Calculated properties

formula	space group	experiment	functional	result
potassium chloride	-	shear modulus 9.46 GPa (rock salt, 298 K, Hill average from single-crystal elastic constants, ultrasonic pulse), Young's modulus 24 GPa (298 K, forged single crystal), C11 40.5 GPa (B1, single crystal, 298 K, adiabatic), C12 7.11 GPa (NaCl type, single crystal, 298 K, adiabatic), C44 6.3 GPa (NaCl type, single crystal, 298 K)	DFT (LDA)	isotropic shear modulus μ (Hill approximation) 12.01 GPa; VRH-averaged elastic modulus E 31.10 GPa; C11 62.08 GPa; C12 6.84 GPa; C44 6.34 GPa
Ga3AlSb2As2	P3m1	-	PET-OMat-S (machine-learned potential)	isotropic shear modulus μ (Hill approximation) 30.36 GPa; VRH-averaged elastic modulus E 75.69 GPa; C11 92.52 GPa; C12 33.10 GPa; C13 21.00 GPa; C33 113.1 GPa